Simulation summary

crystal & space group & functional & density of electronic states g(E) within roughly 0.4 eV on either side of the Fermi level [states/eV per atom] \\
\hline
orthorhombic AgPt2 & No. 63 & r²SCAN & 0.940 \\